First-principles data

Task: estimate the HSE06 (relaxed in HSE06) result for the N_O defect in melt-quenched amorphous InGaZnO4 (quench rate: 3 K/ps) (at an O site originally bonded to Ga at 1.85 Å, Zn at 2.03 Å, Zn at 2.07 Å, Zn at 2.09 Å) (remark: a learned potential made the glass; not checked against measurements, and a related check on crystals missed; one site in one model; includes a lasting rearrangement of the glass).
Answer: (0/−) thermodynamic transition level below the conduction band edge 1.11 eV and acceptor ionization energy (0/−) 1.59 eV

Task: estimate the DD-PBE0 result for oxygen vacancy (V_O) in amorphous indium gallium zinc oxide with In:Ga:Zn = 5:1:6 (162-atom sample no. 3) (remark: a learned potential made the glass; not checked against measurements).
Answer: E_c − E(+2/0), lowest-energy site for each charge state -0.14 eV

Q: What does r²SCAN+rVV10 give for the adjacent C_B + H_ads pair in freestanding 1L h-BN (remark: the carrier is lower when delocalised; the same atoms are lower as another defect; one charge is never the lowest in HSE06 (negative U); the conduction band edge is a weakly bound state; such values missed their lab check)?
A: The (2+/+) thermodynamic transition level below the conduction band edge is 6.18 eV.

Task: estimate the DD-PBE0 result for interstitial O in amorphous In-Ga-O with an In/Ga atomic ratio of 1/1 (at a site where it rests at charge 0 as a peroxide ion, with O bonded to Ga at 1.92 Å, In at 2.27 Å, and O bonded to Ga at 1.91 Å, Ga at 2.05 Å) (remark: a learned potential made the glass; not checked against measurements, and a related check on crystals missed; a single hole may be bound too weakly; one site in one model).
Answer: (0/−) thermodynamic transition level below the conduction band edge 0.59 eV, (−/2−) thermodynamic transition level below the conduction band edge 1.51 eV, acceptor ionization energy (0/−) 2.98 eV and (−/2−) thermodynamic transition level above the valence band edge 2.07 eV